Calculated properties

crystal & symmetry & case & method & remark & result \\
\hline
Cr2Fe & Cmcm & - & DFT-PBEsol & - & density of states within about 0.2 eV of the Fermi level 1.047 states/eV per atom; spin polarisation near the Fermi level 27.63 %; largest spin moment on one atom 1.771 μB; energy relative to the Fmmm structure 45.29 meV/atom \\
PdInF6 & #2 & +2.4% [100] uniaxial strain & BEEF-vdW & doubtful: the average over energy may be far from the value at the Fermi level itself, and can even change the other way & density of states within about 0.2 eV of the Fermi level 0.591 states/eV per atom \\
Ag4Co & #72 & - & r2SCAN-L & - & density of states within about 0.2 eV of the Fermi level 0.473 states/eV per atom; spin polarisation near the Fermi level -36.53 %; largest spin moment on one atom 1.722 μB \\
ZrTa3 & #225 & - & DFT-PBEsol & - & density of states within about 0.2 eV of the Fermi level 1.552 states/eV per atom; mean Fermi velocity 4.749 10⁵ m/s \\
LuNiZn4 & F-43m & - & DFT-HSE06 & - & density of states within about 0.2 eV of the Fermi level 0.502 states/eV per atom \\
HfIrSn & P-62m & - & DFT (LDA) & - & density of states within about 0.2 eV of the Fermi level 0.202 states/eV per atom \\
Tl8Al & #139 & at the lattice parameters of In8Al & DFT-HSE06 & - & density of states within about 0.2 eV of the Fermi level 0.392 states/eV per atom \\
TiZnAl & #194 & -1% [1-100] uniaxial strain & DFT-HSE06 & doubtful & density of states within about 0.2 eV of the Fermi level 0.212 states/eV per atom \\
Nb2VCr & #123 & at the lattice parameters of Nb2VMo & AM05 & - & density of states within about 0.2 eV of the Fermi level 1.502 states/eV per atom; mean Fermi velocity 3.778 10⁵ m/s \\
Ti6NiAl & #200 & - & r2SCAN+rVV10 & - & density of states within about 0.2 eV of the Fermi level 1.254 states/eV per atom \\
Ga3Al2N4P & R3m & at 9 GPa & DFT-PBEsol & - & density of states within about 0.2 eV of the Fermi level 0.107 states/eV per atom \\
BaMgAu & #129 & - & DFT (LDA) & - & density of states within about 0.2 eV of the Fermi level 0.707 states/eV per atom \\
Sn4P5 & #12 & - & DFT-HSE06 & - & density of states within about 0.2 eV of the Fermi level 0.323 states/eV per atom \\
V6Cu3Ag & Amm2 & +2% biaxial strain in the (100) plane, other dimensions held & DFT-PBEsol & - & density of states within about 0.2 eV of the Fermi level 0.837 states/eV per atom; energy relative to the unstrained cell 12.55 meV/atom; mean in-plane stress, positive in tension 7.418 GPa \\
Co2FeNiS6 & #146 & +1.5% [0001] uniaxial strain & DFT (LDA) & - & density of states within about 0.2 eV of the Fermi level 0.444 states/eV per atom \\
WZr2Mo2C5 & #160 & - & vdW-DF-cx & - & density of states within about 0.2 eV of the Fermi level 0.531 states/eV per atom \\